DD-r²SCAN run on rutile stannic oxide [P42/mnm, tetragonal], In(Sn), M_tot = 1 μ_B at q = 0, M_tot = 0 μ_B at q = -1 (remark: such barriers missed their lab check, and real ones can be far lower) finished: classical capture barrier from the configuration-coordinate curves (electron capture at charge 0) = 0.38 eV
DFT (r2SCAN) run on hafnon (hafnium orthosilicate), Cu(Hf), M_tot = 1 μ_B at q = -2, M_tot = 0 μ_B at q = -3 (remark: such barriers missed their lab check, and real ones can be far lower) finished: classical capture barrier from the configuration-coordinate curves (electron capture at charge -2) = 0.16 eV, Marcus capture barrier (electron capture at charge -2) = 0.13 eV
DD-r²SCAN run on baddeleyite-type hafnia, nearest-neighbor Ba(Hf)–V(O) pair, 3-fold Hf-coordinated O site, mean distance 2.08 Å, total magnetic moment 0 μB for q = +2 and 1 μB for q = +1 (remark: one charge is never the lowest (negative U); one vibration describes it poorly; the carrier changes its orbital on the way; the host also self-traps holes; such barriers missed their lab check, and real ones can be far lower) finished: classical capture barrier from the configuration-coordinate curves (hole capture at charge +1) = 0.42 eV
DD-r²SCAN run on wurtzite aluminum nitride, nearest-neighbor Si(Al)–V(N) pair, N↑ − N↓ equivalent to 1 μB at q = -1 and 0 μB at q = -2, higher-lying local minimum at q = -2 (remark: one charge is never the lowest (negative U); a lower electronic state was found; such barriers missed their lab check, and real ones can be far lower) finished: classical capture barrier from the configuration-coordinate curves (electron capture at charge -1) = 0.01 eV, Marcus capture barrier (electron capture at charge -1) = 0.01 eV
HISS run on c-boron nitride, V(B), M_tot = 3 μ_B at q = 0, M_tot = 2 μ_B at q = -1 (remark: the carrier changes its orbital on the way; such barriers missed their lab check, and real ones can be far lower) finished: classical capture barrier from the configuration-coordinate curves (hole capture at charge -1) = 2.38 eV, Marcus capture barrier (hole capture at charge -1) = 1.72 eV
DD-r²SCAN run on beta-silicon nitride, Ta(i), M_tot = 2 μ_B at q = +3, M_tot = 3 μ_B at q = +2 (remark: such barriers missed their lab check, and real ones can be far lower) finished: classical capture barrier from the configuration-coordinate curves (hole capture at charge +2) = 0.22 eV, Marcus capture barrier (hole capture at charge +2) = 0.22 eV
hybrid DFT (HSE06) run on zinc-blende indium(III) phosphide, Rh(In), M_tot = 2 μ_B at q = 0, M_tot = 3 μ_B at q = -1 (remark: the spin is unsure; such barriers missed their lab check, and real ones can be far lower) finished: classical capture barrier from the configuration-coordinate curves (electron capture at charge 0) = 0.17 eV, Marcus capture barrier (electron capture at charge 0) = 0.18 eV, Marcus capture barrier (hole capture at charge -1) = 0.47 eV
DFT (r2SCAN) run on cubic cadmium telluride, Ti(Cd), M_tot = 1 μ_B at q = +1, M_tot = 2 μ_B at q = 0 (remark: from an extrapolated curve; such barriers missed their lab check, and real ones can be far lower) finished: classical capture barrier from the configuration-coordinate curves (hole capture at charge 0) = 0.28 eV
HISS run on tetragonal germania, Co(Ge), N↑ − N↓ equivalent to 0 μB at q = -1 and 1 μB at q = -2, higher-lying local minimum at q = -2 (remark: a lower electronic state was found; a real capture probably passes through an excited state; such barriers missed their lab check, and real ones can be far lower) finished: classical capture barrier from the configuration-coordinate curves (electron capture at charge -1) = 0.01 eV, Marcus capture barrier (electron capture at charge -1) = 0.01 eV, classical capture barrier from the configuration-coordinate curves (hole capture at charge -2) = 1.77 eV, Marcus capture barrier (hole capture at charge -2) = 1.60 eV
DFT (r2SCAN) run on cubic indium(III) oxide, Te(O), N↑ − N↓ equivalent to 1 μB at q = +3 and 0 μB at q = +2, higher-lying local minimum at q = +3 (remark: it has rearranged away from the named sites; one charge is never the lowest (negative U); the host also self-traps holes; such barriers missed their lab check, and real ones can be far lower) finished: classical capture barrier from the configuration-coordinate curves (hole capture at charge +2) = 0.15 eV
hybrid DFT (HSE06) run on rutile titania [P42/mnm, tetragonal], Al(Ti), M_tot = 2 μ_B at q = +1, M_tot = 1 μ_B at q = 0 (remark: the carrier changes its orbital on the way; depends on the cell's size; the host also self-traps holes; from an extrapolated curve; such barriers missed their lab check, and real ones can be far lower) finished: classical capture barrier from the configuration-coordinate curves (hole capture at charge 0) = 0.18 eV, Marcus capture barrier (hole capture at charge 0) = 0.18 eV
DFT (r2SCAN) run on tetragonal STO [I4/mcm, tetragonal], Ru(Ti), M_tot = 2 μ_B at q = 0, M_tot = 1 μ_B at q = -1 (remark: depends on the cell's size; may include a distortion of the host itself; such barriers missed their lab check, and real ones can be far lower) finished: classical capture barrier from the configuration-coordinate curves (electron capture at charge 0) = 0.00 eV, Marcus capture barrier (electron capture at charge 0) = 0.00 eV, Marcus capture barrier (hole capture at charge -1) = 0.47 eV
DFT (r2SCAN) run on beta-gallium(III) oxide, nearest-neighbor S(O)–V(Ga) pair, CN(Ga site) = 4 O at 1.84 Å on average, CN(O site) = 3 Ga at 1.91 Å on average, total moment 1 μ_B in the -2 charge state and 0 μ_B in the -3 charge state (remark: one charge is never the lowest (negative U); the host also self-traps holes; from an extrapolated curve; such barriers missed their lab check, and real ones can be far lower) finished: classical capture barrier from the configuration-coordinate curves (hole capture at charge -3) = 0.72 eV
hybrid DFT (HSE06) run on zinc-blende ZnS, N(S), M_tot = 1 μ_B at q = 0, M_tot = 0 μ_B at q = -1 (remark: one vibration describes it poorly; such barriers missed their lab check, and real ones can be far lower) finished: classical capture barrier from the configuration-coordinate curves (electron capture at charge 0) = 0.56 eV
DFT (r2SCAN) run on C-type yttria, Si(Y), 6-fold O-coordinated Y site, mean distance 2.28 Å, total magnetic moment 1 μB for q = +2 and 0 μB for q = +1 (remark: such barriers missed their lab check, and real ones can be far lower) finished: classical capture barrier from the configuration-coordinate curves (electron capture at charge +2) = 2.36 eV
HISS run on zinc-blende Si0.5Ge0.5 [F-43m, cubic], nearest-neighbor P(Si)–V(Si) pair, alloy with ordered site occupancy, spin-only moment 1 μ_B at charge state -2, 0 μ_B at charge state -3 (remark: the same atoms are lower as another defect; such barriers missed their lab check, and real ones can be far lower) finished: classical capture barrier from the configuration-coordinate curves (electron capture at charge -2) = 0.02 eV, Marcus capture barrier (electron capture at charge -2) = 0.02 eV, Marcus capture barrier (hole capture at charge -3) = 2.24 eV
hybrid DFT (HSE06) run on corundum (aluminum oxide), Ag(Al), M_tot = 1 μ_B at q = -1, M_tot = 0 μ_B at q = -2 (remark: such barriers missed their lab check, and real ones can be far lower) finished: classical capture barrier from the configuration-coordinate curves (electron capture at charge -1) = 1.72 eV, Marcus capture barrier (electron capture at charge -1) = 1.42 eV, Marcus capture barrier (hole capture at charge -2) = 0.84 eV
DFT (r2SCAN) run on monoclinic zirconium dioxide [P21/c, monoclinic], vanadium-for-Zr substitution, M_tot = 2 μ_B at q = -1, M_tot = 3 μ_B at q = -2 (remark: from an extrapolated curve; such barriers missed their lab check, and real ones can be far lower) finished: classical capture barrier from the configuration-coordinate curves (electron capture at charge -1) = 0.09 eV, Marcus capture barrier (electron capture at charge -1) = 0.08 eV
hybrid DFT (HSE06) run on ordered Hf0.5Zr0.5O2 [Pc, monoclinic], Au(Hf), N↑ − N↓ equivalent to 1 μB at q = -4 and 0 μB at q = -5, higher-lying local minimum at q = -4 (remark: one charge is never the lowest (negative U); it has rearranged away from the named sites; an unsure charge correction; the host also self-traps holes; such barriers missed their lab check, and real ones can be far lower) finished: classical capture barrier from the configuration-coordinate curves (hole capture at charge -5) = 2.20 eV, Marcus capture barrier (hole capture at charge -5) = 1.58 eV
HISS run on wurtzite gallium(III) nitride [P63mc, hexagonal], nearest-neighbor Be(Ga)–V(Ga) pair, M_tot = 2 μ_B at q = +2, M_tot = 1 μ_B at q = +1 (remark: the same atoms are lower as another defect; from an extrapolated curve; such barriers missed their lab check, and real ones can be far lower) finished: classical capture barrier from the configuration-coordinate curves (electron capture at charge +2) = 1.67 eV
HISS run on hexagonal lanthana, Cr(La), M_tot = 2 μ_B at q = +1, M_tot = 3 μ_B at q = 0 (remark: the host also self-traps holes; such barriers missed their lab check, and real ones can be far lower) finished: classical capture barrier from the configuration-coordinate curves (hole capture at charge 0) = 0.26 eV, Marcus capture barrier (hole capture at charge 0) = 0.21 eV
DFT (r2SCAN) run on 4H-silicon carbide [P63mc, hexagonal], nearest-neighbor N(C)–O(C) pair, one C(h) and one C(k) site, total magnetic moment 1 μB in charge state 0 and 0 μB in charge state -1, metastable configuration for charge -1 (remark: one charge is never the lowest (negative U); one charge would lose its carrier to a band; such barriers missed their lab check, and real ones can be far lower) finished: classical capture barrier from the configuration-coordinate curves (electron capture at charge 0) = 0.22 eV
HISS run on diamond cubic silicon, nearest-neighbor In(Si)–In(Si) pair, M_tot = 0 μ_B at q = 0, M_tot = 1 μ_B at q = -1 (remark: such barriers missed their lab check, and real ones can be far lower) finished: classical capture barrier from the configuration-coordinate curves (electron capture at charge 0) = 0.07 eV, Marcus capture barrier (electron capture at charge 0) = 0.08 eV, Marcus capture barrier (hole capture at charge -1) = 0.60 eV
DD-r²SCAN run on diamond-cubic germanium, nearest-neighbor C(Ge)–C(Ge) pair, M_tot = 0 μ_B at q = 0, M_tot = 1 μ_B at q = -1 (remark: the pair isn't bound at some charges; one vibration describes it poorly; from an extrapolated curve; such barriers missed their lab check, and real ones can be far lower) finished: classical capture barrier from the configuration-coordinate curves (electron capture at charge 0) = 0.38 eV, Marcus capture barrier (electron capture at charge 0) = 0.05 eV, Marcus capture barrier (hole capture at charge -1) = 0.04 eV
HISS run on zinc-blende GaAs [F-43m], Pd on Ga's site, net spin 3 μB at charge 0 and 2 μB at charge -1 (remark: the spin is unsure; from an extrapolated curve; such barriers missed their lab check, and real ones can be far lower) finished: classical capture barrier from the configuration-coordinate curves (electron capture at charge 0) = 1.52 eV, classical capture barrier from the configuration-coordinate curves (hole capture at charge -1) = 0.36 eV
HISS run on IGZO [P2/m, monoclinic], nearest-neighbor Al(Ga)–F(i) pair, ordered cations, spin moment of 2 μB in the +1 charge state and 1 μB in the 0 charge state (remark: the same atoms are lower as another defect; from an extrapolated curve; such barriers missed their lab check, and real ones can be far lower) finished: classical capture barrier from the configuration-coordinate curves (electron capture at charge +1) = 0.51 eV, Marcus capture barrier (electron capture at charge +1) = 0.55 eV, classical capture barrier from the configuration-coordinate curves (hole capture at charge 0) = 0.03 eV, Marcus capture barrier (hole capture at charge 0) = 0.04 eV
DFT (r2SCAN) run on MgO [Fm-3m], Mn on Mg's site, net spin 3 μB at charge +2 and 4 μB at charge +1 (remark: the carrier changes its orbital on the way; from an extrapolated curve; such barriers missed their lab check, and real ones can be far lower) finished: classical capture barrier from the configuration-coordinate curves (electron capture at charge +2) = 1.36 eV
DD-r²SCAN run on zinc-blende GaP [F-43m], Ti on Ga's site, net spin 0 μB at charge +1 and 1 μB at charge 0 (remark: such barriers missed their lab check, and real ones can be far lower) finished: classical capture barrier from the configuration-coordinate curves (hole capture at charge 0) = 0.52 eV, Marcus capture barrier (hole capture at charge 0) = 0.48 eV
hybrid DFT (HSE06) run on alpha-quartz SiO2 [P3221], As on Si's site next to C on O's site, net spin 0 μB at charge +1 and 1 μB at charge 0 (remark: it has rearranged away from the named sites; the same atoms are lower as another defect; such barriers missed their lab check, and real ones can be far lower) finished: classical capture barrier from the configuration-coordinate curves (electron capture at charge +1) = 2.49 eV, Marcus capture barrier (electron capture at charge +1) = 2.02 eV, classical capture barrier from the configuration-coordinate curves (hole capture at charge 0) = 0.55 eV, Marcus capture barrier (hole capture at charge 0) = 0.43 eV
HISS run on zircon-type ZrSiO4, P(Si), N↑ − N↓ equivalent to 1 μB at q = 0 and 0 μB at q = -1, higher-lying local minimum at q = 0 (remark: one charge is never the lowest (negative U); it has rearranged away from the named sites; a lower electronic state was found; one vibration describes it poorly; such barriers missed their lab check, and real ones can be far lower) finished: classical capture barrier from the configuration-coordinate curves (electron capture at charge 0) = 0.11 eV, Marcus capture barrier (electron capture at charge 0) = 0.04 eV, classical capture barrier from the configuration-coordinate curves (hole capture at charge -1) = 1.87 eV, Marcus capture barrier (hole capture at charge -1) = 0.60 eV
DFT (r2SCAN) run on molybdenite (molybdenum disulphide) [P63/mmc, hexagonal], H(i), M_tot = 0 μ_B at q = +1, M_tot = 1 μ_B at q = 0 (remark: one vibration describes it poorly; such barriers missed their lab check, and real ones can be far lower) finished: classical capture barrier from the configuration-coordinate curves (hole capture at charge 0) = 0.01 eV